Simulation summary

crystal  space group  functional  remark  energy difference ΔE with respect to the P63/m phase [meV atom⁻¹]
cubic Ge₃N₄ (germanium(IV) nitride)  I4̄3d, #220  PBE  doubtful: it includes the strain energy of another functional's geometry  56.51
willemite-II silicon nitride  -  RPBE  doubtful: it includes the strain energy of another functional's geometry  104.7